Computed values

HSE06+D3(BJ) run on NbWV2S8 (P3m1), neutral S vacancy (site 6 of 8), 36-atom cell, from the pure elements (remark: doubtful: it includes the strain energy of another functional's geometry) finished: defect formation energy = 1.9 eV
HSE06 hybrid DFT run on CaBaGeS4 (#11), neutral Ge_Ca defect, 56-atom cell, μ_i = μ_i(pure element) (remark: doubtful: it includes the strain energy of another functional's geometry) finished: defect formation energy = 4.5 eV
HSE06 hybrid DFT run on Ni8PdPt6 (#12), neutral Ni_Pt defect (site 1 of 2), 30-atom cell, μ_i = μ_i(pure element) (remark: doubtful: it includes the strain energy of another functional's geometry) finished: defect formation energy = -0.3 eV
r2SCAN meta-GGA run on Pd3Mg4 (#148), neutral V_Pd defect, magnesium-rich, 28 atoms/cell finished: defect formation energy = 0.2 eV
r2SCAN meta-GGA run on CaLaGaSi (Amm2), neutral Ca vacancy, 28-atom cell, from the pure elements finished: defect formation energy = 2.6 eV
r2SCAN meta-GGA run on Al3InN4 (#38), neutral Al_In defect, 32-atom cell, μ_i = μ_i(pure element) finished: defect formation energy = -3.6 eV
PET-MAD-S 1.6 (machine-learned potential) run on Cd3ZnSTe3 (R3m), neutral Te interstitial, 32-atom cell, from the pure elements finished: defect formation energy = 1.6 eV
r²SCAN+rVV10 run on Zr4Co7Ge6 (Im-3m), neutral Co vacancy (4-fold site), 34-atom cell, from the pure elements finished: defect formation energy = 1.5 eV
PET-OMAD-S (machine-learned potential) run on Zr2Hf3N5 (#8), neutral V_N defect (site 3 of 5), 30-atom cell, μ_i = μ_i(pure element) finished: defect formation energy = 3.8 eV
r²SCAN+D3(BJ) run on Al5InAs6 (#5), neutral V_In defect, 48-atom cell, μ_i = μ_i(pure element) (remark: doubtful: it includes the strain energy of another functional's geometry) finished: defect formation energy = 4.2 eV
r²SCAN+SOC run on RuZrSi (#9), neutral Ru_Zr defect (11-fold site), 36-atom cell, μ_i = μ_i(pure element) finished: defect formation energy = 2.2 eV
DFT (PBEsol) run on Al8Ca3Ba (#156), neutral V_Ca defect (next to 12 Al and 4 Ca), 36-atom cell, μ_i = μ_i(pure element) finished: defect formation energy = 2.2 eV
r2SCAN meta-GGA run on TaHf2SSe5, neutral S_Se defect (site 2 of 5) in a sheet, 27-atom cell, μ_i = μ_i(pure element) finished: defect formation energy = -0.4 eV
r²SCAN+rVV10 run on MgPb2SnTe4 (P2/m), neutral Mg interstitial, 32-atom cell, from the pure elements (remark: doubtful: it includes the strain energy of another functional's geometry) finished: defect formation energy = 1.1 eV
HSE06 hybrid DFT run on GaAl2As2Sb (Imm2), neutral Al-on-Sb antisite, 30-atom cell, from the pure elements (remark: doubtful: it includes the strain energy of another functional's geometry) finished: defect formation energy = 2.7 eV
BEEF-vdW run on Ga2ZnCuLa (#119), neutral Cu_Ga defect, 25-atom cell, μ_i = μ_i(pure element) (remark: doubtful: it includes the strain energy of another functional's geometry) finished: defect formation energy = 0.8 eV
PET-OMat-S+D3(BJ) (machine-learned potential) run on SnZnKCs (#11), neutral Sn_Zn defect, 32-atom cell, μ_i = μ_i(pure element) finished: defect formation energy = 0.2 eV
SevenNet-l3i5 (machine-learned potential) run on NiRb2As2 (#63), neutral Ni_As defect, 30-atom cell, μ_i = μ_i(pure element) finished: defect formation energy = 2.1 eV
DFT (PBEsol) run on AlTa5Si2 (#140), neutral H_i defect, 32-atom cell, μ_i = μ_i(pure element) finished: defect formation energy = -0.6 eV
r2SCAN meta-GGA run on W2NbVO10 (#99), neutral v_O defect (next to 1 V), 28-atom cell, μ_i = μ_i(pure element) finished: defect formation energy = 3.2 eV
DFT-LDA run on AgPd14Nb (#123), neutral Nb_Pd defect (site 5 of 5), 32-atom cell, μ_i = μ_i(pure element) (remark: doubtful: it includes the strain energy of another functional's geometry) finished: defect formation energy = -1.9 eV
DFT (PBEsol) run on Al3Ga2InSb6 (#8), neutral In_Ga defect (site 2 of 2), 36-atom cell, μ_i = μ_i(pure element) finished: defect formation energy = 0.2 eV
HSE06 hybrid DFT run on AgIrMo5Ti (#25), neutral V_Ag defect, 32-atom cell, μ_i = μ_i(pure element) (remark: doubtful: it includes the strain energy of another functional's geometry) finished: defect formation energy = 1.6 eV
r²SCAN+D3(BJ) run on AlSc4YN6 (#25), neutral V_Y defect, 48-atom cell, μ_i = μ_i(pure element) finished: defect formation energy = 9.0 eV
MS0 run on InGa5AlSb7 (Cm), neutral Sb vacancy (site 6 of 7), 28-atom cell, from the pure elements (remark: doubtful: it includes the strain energy of another functional's geometry) finished: defect formation energy = 3.1 eV
MACE-MPA-0 (machine-learned potential) run on Al4Pt2RhRu (#99), neutral V_Al defect (next to 6 Al, 4 Pt and 4 Ru), 32-atom cell, μ_i = μ_i(pure element) finished: defect formation energy = 2.7 eV
vdW-DF3-opt2 run on Ge8S3Te5 (#6), neutral H_i defect, 32-atom cell, μ_i = μ_i(pure element) (remark: doubtful: it includes the strain energy of another functional's geometry) finished: defect formation energy = 1.2 eV
PET-OMat-S (machine-learned potential) run on Cu2Ni5Ti (#139), neutral V_Ni defect (next to 8 Ni and 4 Ti), 32-atom cell, μ_i = μ_i(pure element) finished: defect formation energy = 1.8 eV
PET-OMat-S (machine-learned potential) run on Al2ZnSeTe3 (#1), neutral Se_Al defect (site 1 of 2), 35-atom cell, μ_i = μ_i(pure element) finished: defect formation energy = 2.8 eV
SevenNet-l3i5 (machine-learned potential) run on IrLaSbO6 (#149), neutral O_i defect, 27-atom cell, μ_i = μ_i(pure element) finished: defect formation energy = 1.2 eV
PET-OMat-S (machine-learned potential) run on AuPd5 (#12), neutral V_Pd defect (site 3 of 3), gold-rich, 36 atoms/cell finished: defect formation energy = 1.0 eV
r2SCAN meta-GGA run on CaLaRh2 (P4/mmm), neutral Rh vacancy, 32-atom cell, from the pure elements finished: defect formation energy = 0.6 eV